| Formula | System | Method | Remark | r(O-Si) [angstrom] | O–Si bond length to the adsorbate [angstrom] |
|---|---|---|---|---|---|
| amorphous SiO2 surface at a coverage of 4.1 OH per nm² | surface O atom (bonded to Si, and to Si of the adsorbate; 0.7 Å below the adsorbate-free surface's top heavy atom; one of 3 alike) beside the adsorbed product of the step O-H* + (O)2Si(SiCl3)Cl* → (O)3Si(SiCl3)* + HCl (earlier: Si2Cl6 binds at O-H and loses Cl as HCl, then the grafted group loses Cl as HCl to another O-H; SiCl3 = trichlorosilyl), θ = 0.69 nm⁻² | r2SCAN+rVV10 | one small patch, and a learned potential made the glass; the surface is metastable, as it has a lower form; the product may have lower forms | 1.68 | 1.66 |